{"formula": "(111)-oriented B2 zirconium cobalt surface", "sg": "Pm3̄m", "case": "terminated by a half layer of Zr over Co", "xc": "DFT-r2SCAN", "surface energy [J/m²]": 2.33}
{"formula": "monoclinic O₇PbTi₃", "sg": "P2₁/m", "case": "interstitial Ti", "xc": "r2SCAN with HSE06 band edges", "remark": "further charges may be stable", "unpaired electrons (charge +4)": 0.00, "unpaired electrons (charge +3)": 1, "unpaired electrons (charge +2)": 0.00}
{"formula": "příbramite (copper antimony diselenide)", "case": "H interstitial defect, Δμ at the growth limit of lowest defect ΔH_f", "xc": "r2SCAN+rVV10 with HSE06 band edges", "formation energy with Fermi level at valence band top (charge +1) [eV]": 1.02, "formation energy with Fermi level at valence band top (charge -1) [eV]": 2.28}
{"formula": "(100)-oriented monoclinic GeSiTi₂ surface", "sg": "P2₁/m", "case": "terminated by TiSi over Ge", "xc": "DFT-r2SCAN", "tensile surface stress averaged over directions [N/m]": 1.5}